DFT results

DFT (r2SCAN) gives CaIr₄Si₃ [P4/mmm, no. 123] a real permittivity ε′ at 633 nm of 1.7 and an imaginary permittivity ε″ at 633 nm of 14.

DFT (r2SCAN) predicts that CoPt2Zn [Pmmm] has a real permittivity ε′ at 633 nm of -0.72 and an imaginary permittivity ε″ at 633 nm of 21.

DFT (r2SCAN) gives Lu₃Tl₅ [Cmcm, no. 63] a real permittivity ε′ at 633 nm of -10 and an imaginary permittivity ε″ at 633 nm of 22.

DFT (r2SCAN) gives Zr2VZnN [P4/mmm] a real permittivity ε′ at 633 nm of 8.1 and an imaginary permittivity ε″ at 633 nm of 29.

r2SCAN+rVV10 predicts that AlAuTe [C2/m, no. 12] has a real permittivity ε′ at 633 nm of 9.5 and an imaginary permittivity ε″ at 633 nm of 11.

DFT (r2SCAN) predicts that CaHfPd₆ [P4/mmm, no. 123] has a real permittivity ε′ at 633 nm of 20 and an imaginary permittivity ε″ at 633 nm of 23.

DFT (r2SCAN) predicts that La2AgSn3 [Fmmm] has a real permittivity ε′ at 633 nm of 0.72 and an imaginary permittivity ε″ at 633 nm of 20.

r2SCAN+rVV10 predicts that C20H20AsF6O4S8 [P-1] has a real permittivity ε′ at 633 nm of 3.2 and an imaginary permittivity ε″ at 633 nm of 0.07.

DFT (r2SCAN) gives As₂CaLaRh₅ [P4/mmm, no. 123] a real permittivity ε′ at 633 nm of -7.5 and an imaginary permittivity ε″ at 633 nm of 19.

DFT (r2SCAN) gives ordered SrAu₂In₀.₅Ga₁.₅ [P4̄m2, no. 115] a real permittivity ε′ at 633 nm of -13 and an imaginary permittivity ε″ at 633 nm of 21.

DFT (r2SCAN) gives InIrRuY₂ [Imm2, no. 44] a real permittivity ε′ at 633 nm of 2.2 and an imaginary permittivity ε″ at 633 nm of 15.

DFT (r2SCAN) gives Mg4RhPt3 [P4/mmm] a real permittivity ε′ at 633 nm of -15 and an imaginary permittivity ε″ at 633 nm of 16.

DFT (r2SCAN) predicts that TiMnCu4In2 [P4/mmm] has a real permittivity ε′ at 633 nm of 4.3 and an imaginary permittivity ε″ at 633 nm of 16.

DFT (r2SCAN) gives Ga₂Pd₇Zr [I4/mmm, no. 139] a real permittivity ε′ at 633 nm of 4.8 and an imaginary permittivity ε″ at 633 nm of 34.

DFT (r2SCAN) gives Au₃La₆N₂ [I4/mmm, no. 139] a real permittivity ε′ at 633 nm of -3.7 and an imaginary permittivity ε″ at 633 nm of 9.0.

DFT (r2SCAN) gives Pd2Pt8Ga [C2/m] a real permittivity ε′ at 633 nm of -19 and an imaginary permittivity ε″ at 633 nm of 26.